First-principles data

## amorphous InGaZnO4 generated with a cooling rate of 270 K/ps, O atom (bonded to 1 In and 2 Ga; 3.28 Å from the defect) at an O vacancy (charge 0; the missing O was bonded to 2 In, 1 Ga and 1 Zn; nearest metals Ga at 1.6 Å, In at 1.9 Å, Zn at 2.0 Å, In at 2.3 Å and In at 3.6 Å)
LAK on r2SCAN geometries results
remark: such values missed their lab check; a learned potential made the glass
¹⁷O QCC (C_Q): 4.07 MHz